Calculated properties

- Mn2V3O8 (space group C2/m): r²SCAN+U and HSE06 highest polar longitudinal optical phonon frequency 817 1/cm
- KTeF5 (potassium pentafluorotellurate) (space group Pbcm): r2SCAN highest polar longitudinal optical phonon frequency 630 1/cm
- SrBa5O6 (space group C2/m): r2SCAN highest polar longitudinal optical phonon frequency 418 1/cm
- MnMg2CaS4 (space group I4/mmm): r²SCAN and HSE06 highest polar longitudinal optical phonon frequency 393 1/cm
- Sr6Te3Se2S (space group C2/m): r²SCAN and r²SCAN+rVV10 highest polar longitudinal optical phonon frequency 218 1/cm
- ZnCdS2 (space group Pmn21): r2SCAN highest polar longitudinal optical phonon frequency 337 1/cm
- MgHg2Cd2Te5 (space group I-4m2): r²SCAN and r²SCAN+rVV10 highest polar longitudinal optical phonon frequency 280 1/cm
- Mn3B7O13I (manganese iodine boracite) (space group F-43c): r²SCAN+U and HSE06 highest polar longitudinal optical phonon frequency 1223 1/cm
- Ba3Ir2H12 (space group P-3m1): r2SCAN highest polar longitudinal optical phonon frequency 2049 1/cm
- CdMg3S4 (space group P-43m): r2SCAN highest polar longitudinal optical phonon frequency 412 1/cm
- K3AuSe2 (space group R-3c): r²SCAN and r²SCAN+rVV10 highest polar longitudinal optical phonon frequency 252 1/cm
- WZnCa2N4 (space group Pmn21): r2SCAN highest polar longitudinal optical phonon frequency 925 1/cm
- Hf2MgO5 (space group Cmcm): r2SCAN highest polar longitudinal optical phonon frequency 799 1/cm
- Li4TaNb3O12 (space group R3): r2SCAN highest polar longitudinal optical phonon frequency 898 1/cm
- PdGeO4 (space group C2/m): r²SCAN and r²SCAN+rVV10 highest polar longitudinal optical phonon frequency 678 1/cm
- Zn2Hg2OF6 (space group Fd-3m): r2SCAN highest polar longitudinal optical phonon frequency 473 1/cm